Simulation summary

## Ti3Pt3GeSi2 (P-6), shear strain of +2.25% between the [1-100] and [0001] directions
DFT-PBEsol results
calculated bandgap energy: 0.00 eV

## SnSrTi2O6 (P4mm)
DFT-PBEsol results
calculated bandgap energy: 1.24 eV